[r2SCAN+rVV10] Sn(NMe2)4 adsorbed on hydroxylated bixbyite In2O3(111), with 3.4 bridging OH per nm², 0.56 intact molecules per nm² (remark: a bond of the surface opens): substrate deformation energy E_def,sub = 1.03 eV, adsorbate strain energy (distortion/interaction analysis) = 1.21 eV, adsorbate-surface interaction energy relative to the deformed fragments = -4.49 eV, nonlocal correlation contribution to the adsorption energy (dispersion) = -1.01 eV
[r2SCAN+rVV10] Hf(NMe2)4 adsorbed on GaN(0001), with H on three in four of the top Ga atoms, 0.95 intact molecules per nm² (remark: the slab has an unscreened polarization field; a bond of the surface opens): substrate deformation energy E_def,sub = 2.11 eV, adsorbate strain energy (distortion/interaction analysis) = 2.71 eV, adsorbate-surface interaction energy relative to the deformed fragments = -7.58 eV, nonlocal correlation contribution to the adsorption energy (dispersion) = -1.11 eV
[r2SCAN+rVV10] CoCp(CO)2 adsorbed on bare rutile TiO2(110), 0.87 intact molecules per nm²: substrate deformation energy E_def,sub = 0.12 eV, adsorbate strain energy (distortion/interaction analysis) = 0.05 eV, adsorbate-surface interaction energy relative to the deformed fragments = -1.28 eV, nonlocal correlation contribution to the adsorption energy (dispersion) = -0.52 eV
[r2SCAN+rVV10] adsorbed Ru(EtCp)2 on an adsorbate-free Ti(0001) surface, 0.84 intact molecules per nm² (remark: partly dissociated, with a bond stretched by over 18%; may include a change of the slab's magnetic state; the slab's magnetism is unchecked; the slab's magnetism is probably much exaggerated; at best metastable, as a reacted form is lower in r2SCAN+rVV10): substrate deformation energy E_def,sub = 1.89 eV, adsorbate strain energy (distortion/interaction analysis) = 11.06 eV, adsorbate-surface interaction energy relative to the deformed fragments = -17.93 eV, nonlocal correlation contribution to the adsorption energy (dispersion) = -1.30 eV
[r2SCAN+rVV10] adsorbed NH2 on the hydroxylated (001) surface of monoclinic ZrO2, with 7.5 bridging OH groups per nm², 0.93 intact molecules per nm²: substrate deformation energy E_def,sub = 0.29 eV, adsorbate strain energy (distortion/interaction analysis) = 0.03 eV, adsorbate-surface interaction energy relative to the deformed fragments = -1.33 eV, nonlocal correlation contribution to the adsorption energy (dispersion) = -0.16 eV, ΔZPE_ads = 0.14 eV, highest normal-mode wavenumber of the adsorbate in the harmonic approximation = 3537 cm^-1
[r2SCAN+rVV10] acetylacetone (enol) adsorbed on Ge(111), with one Cl on each top Ge atom, 0.80 intact molecules per nm²: substrate deformation energy E_def,sub = 0.00 eV, adsorbate strain energy (distortion/interaction analysis) = 0.00 eV, adsorbate-surface interaction energy relative to the deformed fragments = -0.39 eV, nonlocal correlation contribution to the adsorption energy (dispersion) = -0.26 eV
[r2SCAN+rVV10] O3 adsorbed on α-quartz SiO2(0001) with 9.7 F per nm², coverage 0.70 per nm², intact: substrate deformation energy E_def,sub = 0.01 eV, adsorbate strain energy (distortion/interaction analysis) = 0.00 eV, adsorbate-surface interaction energy relative to the deformed fragments = -0.25 eV, nonlocal correlation contribution to the adsorption energy (dispersion) = -0.11 eV, ΔZPE_ads = 0.03 eV, highest normal-mode wavenumber of the adsorbate in the harmonic approximation = 1246 cm^-1
[r2SCAN+rVV10] Ga(CH3)3* on clean InAs(110), 0.64 intact molecules per nm²: substrate deformation energy E_def,sub = 0.13 eV, adsorbate strain energy (distortion/interaction analysis) = 0.36 eV, adsorbate-surface interaction energy relative to the deformed fragments = -1.56 eV, nonlocal correlation contribution to the adsorption energy (dispersion) = -0.36 eV